Simulation summary

- non-crystalline InGaZnO<sub>4</sub> formed by cooling at 3 kelvin per picosecond, O atom (neighbours Zn at 1.91 Å (which has 4 O), Zn at 1.97 Å (4 O), In at 2.02 Å (6 O)), quench 2, defect-free, rearranged to lower energy, 1 eV broadening, energies calibrated to expt. ZnO peak: r2SCAN with a full core hole (remark: not checked against measurements; a learned potential made the glass) oxygen K-edge photoabsorption cross section at peak 1 of 5 0.94 Mb, absolute height of the 2nd of 5 peaks in the oxygen K-edge absorption spectrum 0.73 Mb, O K-edge XAS peak height (absolute cross section, 3rd of 5 peaks) 0.72 Mb, σ<sub>peak</sub> (O K-edge, peak 4 of 5) 0.44 Mb, σ<sub>peak</sub> (O K-edge, peak 5 of 5) 0.39 Mb
- amorphous oxide of In and Ga in the atomic ratio 1:2, O atom (neighbours Ga at 1.96 Å (which has 5 O), Ga at 2.02 Å (5 O), In at 2.14 Å (5 O), Ga at 2.24 Å (6 O)), defect-free quenched configuration #1, spectral broadening 1 eV, measured ZnO peak used as the energy calibration standard: r2SCAN with half a core hole (remark: not checked against measurements; a learned potential made the glass) oxygen K-edge photoabsorption cross section at peak 1 of 3 1.48 Mb, absolute height of the 2nd of 3 peaks in the oxygen K-edge absorption spectrum 0.89 Mb, O K-edge XAS peak height (absolute cross section, 3rd of 3 peaks) 0.50 Mb
- a-In–Ga–Zn–O with cation ratio In:Ga:Zn = 1:4:1, O atom (neighbours Ga at 1.86 Å (which has 4 O), In at 2.06 Å (5 O), In at 2.15 Å (5 O)), defect-free quenched configuration #1, spectral broadening 1 eV, measured ZnO peak used as the energy calibration standard: LAK with a full core hole on r2SCAN geometries (remark: not checked against measurements; a learned potential made the glass) oxygen K-edge photoabsorption cross section at peak 1 of 3 1.07 Mb, absolute height of the 2nd of 3 peaks in the oxygen K-edge absorption spectrum 0.82 Mb, O K-edge XAS peak height (absolute cross section, 3rd of 3 peaks) 0.48 Mb
- a-In–Ga–Zn–O with cation ratio In:Ga:Zn = 5:1:3, O atom (neighbours Zn at 1.91 Å (which has 4 O), In at 2.00 Å (4 O), In at 2.02 Å (5 O)), defect-free quenched configuration #5, spectral broadening 1 eV, measured ZnO peak used as the energy calibration standard: r2SCAN with half a core hole (remark: not checked against measurements; a learned potential made the glass) oxygen K-edge photoabsorption cross section at peak 1 of 3 0.67 Mb, absolute height of the 2nd of 3 peaks in the oxygen K-edge absorption spectrum 1.17 Mb, O K-edge XAS peak height (absolute cross section, 3rd of 3 peaks) 0.49 Mb
- amorphous oxide of In and Zn in the atomic ratio 2:1, O atom (neighbours Zn at 2.17 Å (which has 5 O), In at 2.27 Å (5 O), In at 2.28 Å (5 O), In at 2.30 Å (5 O), In at 2.31 Å (6 O); 2.33 Å from the defect) at an O vacancy (charge 0; the missing O was bonded to 3 In; nearest metals In at 1.7 Å, In at 2.3 Å, In at 2.5 Å, In at 3.0 Å and In at 3.2 Å), broadening of 1 eV, energy axis shifted so the ZnO peak matches experiment: r2SCAN with half a core hole (remark: not checked against measurements; a learned potential made the glass; the structure isn't a minimum in HSE06) oxygen K-edge photoabsorption cross section at peak 1 of 2 1.00 Mb, absolute height of the 2nd of 2 peaks in the oxygen K-edge absorption spectrum 0.91 Mb
- amorphous oxide of Ga and Zn in the atomic ratio 1:5, mean spectrum of 8 random O atoms, defect-free quenched configuration #2, spectral broadening 1 eV, measured ZnO peak used as the energy calibration standard: r2SCAN with half a core hole (remark: not checked against measurements; a learned potential made the glass) oxygen K-edge photoabsorption cross section at peak 1 of 2 1.02 Mb, absolute height of the 2nd of 2 peaks in the oxygen K-edge absorption spectrum 1.10 Mb
- amorphous Ga-Zn oxide (Ga:Zn = 1:2), O atom (neighbours Ga at 1.87 Å (which has 4 O), Ga at 1.95 Å (4 O), Zn at 2.07 Å (4 O), Zn at 2.16 Å (4 O); 2.89 Å from the defect) at an O vacancy (charge +2; the missing O was bonded to 3 Zn; nearest metals Zn at 2.1 Å, Zn at 2.7 Å, Zn at 2.7 Å, Ga at 3.2 Å and Zn at 3.3 Å), 1 eV broadening, energy scale calibrated to ZnO's measured peak: LAK with a full core hole on r2SCAN geometries (remark: not checked against measurements; a learned potential made the glass; includes a lasting rearrangement of the glass) oxygen K-edge photoabsorption cross section at peak 1 of 3 1.26 Mb, absolute height of the 2nd of 3 peaks in the oxygen K-edge absorption spectrum 0.59 Mb, O K-edge XAS peak height (absolute cross section, 3rd of 3 peaks) 0.43 Mb
- amorphous In-Ga oxide (In:Ga = 1:5), O atom (neighbours Ga at 1.86 Å (which has 5 O), Ga at 1.87 Å (4 O), Ga at 1.90 Å (5 O); 3.82 Å from the defect) at an O vacancy (charge 0; the missing O was bonded to 3 Ga; nearest metals Ga at 1.5 Å, Ga at 1.8 Å, Ga at 2.1 Å, Ga at 3.2 Å and Ga at 3.5 Å), 1 eV broadening, energy scale calibrated to ZnO's measured peak: LAK with a full core hole on r2SCAN geometries (remark: not checked against measurements; a learned potential made the glass) oxygen K-edge photoabsorption cross section at peak 1 of 4 1.02 Mb, absolute height of the 2nd of 4 peaks in the oxygen K-edge absorption spectrum 0.93 Mb, O K-edge XAS peak height (absolute cross section, 3rd of 4 peaks) 0.95 Mb, σ<sub>peak</sub> (O K-edge, peak 4 of 4) 0.87 Mb
- a-In–Ga–Zn–O with cation ratio In:Ga:Zn = 1:3:6, O atom (neighbours Ga at 1.82 Å (which has 4 O), Ga at 1.84 Å (4 O), Zn at 1.97 Å (4 O)), defect-free quenched configuration #6, spectral broadening 1 eV, measured ZnO peak used as the energy calibration standard: LAK with a full core hole on r2SCAN geometries (remark: not checked against measurements; a learned potential made the glass) oxygen K-edge photoabsorption cross section at peak 1 of 2 1.16 Mb, absolute height of the 2nd of 2 peaks in the oxygen K-edge absorption spectrum 0.34 Mb
- amorphous In-Zn oxide (In:Zn = 1:2), O atom (neighbours Zn at 1.91 Å (which has 4 O), Zn at 1.93 Å (4 O), In at 2.15 Å (5 O); 3.14 Å from the defect) at an O vacancy (charge +2; the missing O was bonded to 1 In and 3 Zn; nearest metals Zn at 2.5 Å, In at 2.8 Å, Zn at 2.9 Å, Zn at 3.0 Å and Zn at 3.1 Å), 1 eV broadening, energy scale calibrated to ZnO's measured peak: r2SCAN with a full core hole (remark: not checked against measurements; a learned potential made the glass) oxygen K-edge photoabsorption cross section at peak 1 of 4 0.86 Mb, absolute height of the 2nd of 4 peaks in the oxygen K-edge absorption spectrum 0.52 Mb, O K-edge XAS peak height (absolute cross section, 3rd of 4 peaks) 0.52 Mb, σ<sub>peak</sub> (O K-edge, peak 4 of 4) 0.55 Mb
- amorphous In-Ga-Zn oxide (In:Ga:Zn = 5:1:6), O atom (of a hydroxyl; neighbours Zn at 1.96 Å (which has 4 O), Zn at 1.99 Å (4 O), In at 2.18 Å (4 O); H at 1.008 Å; 1.01 Å from the defect) at interstitial H (charge +1; as a hydroxyl; nearest metals Zn at 2.4 Å, Zn at 2.4 Å, In at 2.6 Å, Ga at 2.7 Å and In at 2.9 Å), 1 eV broadening, energy scale calibrated to ZnO's measured peak: r2SCAN with a full core hole (remark: not checked against measurements; a learned potential made the glass) O K-edge XANES peak cross-section (only peak) 1.58 Mb
- a-In–Ga–Zn–O with cation ratio In:Ga:Zn = 2:3:1, O atom (neighbours Ga at 1.87 Å (which has 4 O), Ga at 1.94 Å (5 O), In at 2.29 Å (6 O)), defect-free quenched configuration #5, spectral broadening 1 eV, measured ZnO peak used as the energy calibration standard: LAK with a full core hole on r2SCAN geometries (remark: not checked against measurements; a learned potential made the glass) oxygen K-edge photoabsorption cross section at peak 1 of 4 1.26 Mb, absolute height of the 2nd of 4 peaks in the oxygen K-edge absorption spectrum 0.71 Mb, O K-edge XAS peak height (absolute cross section, 3rd of 4 peaks) 0.67 Mb, σ<sub>peak</sub> (O K-edge, peak 4 of 4) 0.39 Mb
- amorphous In-Zn oxide (In:Zn = 1:1), O atom (neighbours Zn at 1.90 Å (which has 4 O), Zn at 1.97 Å (4 O), Zn at 2.01 Å (4 O), In at 2.07 Å (5 O); 2.3 Å from the defect) at an O vacancy (charge +2; the missing O was bonded to 2 In and 2 Zn; nearest metals In at 2.2 Å, Zn at 2.3 Å, Zn at 2.5 Å, In at 2.7 Å and Zn at 2.9 Å), 1 eV broadening, energy scale calibrated to ZnO's measured peak: r2SCAN with a full core hole (remark: not checked against measurements; a learned potential made the glass; includes a lasting rearrangement of the glass) oxygen K-edge photoabsorption cross section at peak 1 of 3 0.97 Mb, absolute height of the 2nd of 3 peaks in the oxygen K-edge absorption spectrum 0.68 Mb, O K-edge XAS peak height (absolute cross section, 3rd of 3 peaks) 0.39 Mb
- a-In–Ga–Zn–O with cation ratio In:Ga:Zn = 2:1:1, O atom (of a hydroxyl; neighbours Zn at 2.00 Å (which has 4 O), In at 2.26 Å (5 O), In at 2.40 Å (5 O); H at 0.983 Å; 0.98 Å from the defect) at interstitial H (charge +1; as a hydroxyl; nearest metals Zn at 2.6 Å, In at 2.7 Å, In at 3.0 Å, In at 3.0 Å and In at 3.0 Å), broadening of 1 eV, energy axis shifted so the ZnO peak matches experiment: LAK with a full core hole on r2SCAN geometries (remark: not checked against measurements; a learned potential made the glass; includes a lasting rearrangement of the glass) O K-edge XANES peak cross-section (only peak) 1.49 Mb
- a-In–Ga–Zn–O with cation ratio In:Ga:Zn = 3:2:1, O atom (neighbours Ga at 1.83 Å (which has 4 O), Zn at 1.94 Å (4 O), In at 2.35 Å (6 O), In at 2.50 Å (6 O); 2.53 Å from the defect) at an O vacancy (charge +2; the missing O was bonded to 2 In and 1 Ga; nearest metals Ga at 2.3 Å, In at 2.5 Å, In at 2.6 Å, Zn at 2.9 Å and In at 3.1 Å), broadening of 1 eV, energy axis shifted so the ZnO peak matches experiment: LAK with a full core hole on r2SCAN geometries (remark: not checked against measurements; a learned potential made the glass) oxygen K-edge photoabsorption cross section at peak 1 of 2 1.10 Mb, absolute height of the 2nd of 2 peaks in the oxygen K-edge absorption spectrum 0.44 Mb
- a-In–Ga–Zn–O with cation ratio In:Ga:Zn = 1:2:1, O atom (neighbours Ga at 1.85 Å (which has 4 O), Ga at 1.94 Å (5 O), In at 2.20 Å (6 O)), defect-free quenched configuration #6, spectral broadening 1 eV, measured ZnO peak used as the energy calibration standard: r2SCAN with a full core hole (remark: not checked against measurements; a learned potential made the glass) oxygen K-edge photoabsorption cross section at peak 1 of 3 1.29 Mb, absolute height of the 2nd of 3 peaks in the oxygen K-edge absorption spectrum 0.66 Mb, O K-edge XAS peak height (absolute cross section, 3rd of 3 peaks) 0.64 Mb
- amorphous oxide of In and Ga in the atomic ratio 2:1, O atom (neighbours In at 2.09 Å (which has 6 O), In at 2.17 Å (6 O), In at 2.22 Å (6 O)), defect-free quenched configuration #8, spectral broadening 1 eV, measured ZnO peak used as the energy calibration standard: r2SCAN with half a core hole (remark: not checked against measurements; a learned potential made the glass) oxygen K-edge photoabsorption cross section at peak 1 of 3 1.03 Mb, absolute height of the 2nd of 3 peaks in the oxygen K-edge absorption spectrum 0.83 Mb, O K-edge XAS peak height (absolute cross section, 3rd of 3 peaks) 0.82 Mb
- amorphous In-Ga-Zn oxide (In:Ga:Zn = 3:1:1), O atom (neighbours In at 2.12 Å (which has 5 O), In at 2.15 Å (5 O), In at 2.18 Å (6 O), In at 2.36 Å (6 O)), defect-free, quenched sample 5, 1 eV broadening, energy scale calibrated to ZnO's measured peak: LAK with a full core hole on r2SCAN geometries (remark: not checked against measurements; a learned potential made the glass) oxygen K-edge photoabsorption cross section at peak 1 of 3 1.13 Mb, absolute height of the 2nd of 3 peaks in the oxygen K-edge absorption spectrum 0.69 Mb, O K-edge XAS peak height (absolute cross section, 3rd of 3 peaks) 0.37 Mb